DFT results

Q: What does PBEsol ΔSCF on r2SCAN geometries give for Zn on Ga's site next to interstitial Be in wurtzite GaN in P63mc (charge +1, atom: Be with 3 N at 1.65 to 1.75 Å, 1 Zn at 2.23 Å and 4 Ga at 2.27 to 2.61 Å, part of the defect) (remark: such values missed their lab check, which had only other elements)?
A: The Be 1s binding energy minus that of beryllium substituting for gallium in charge state -1 is 2.10 eV.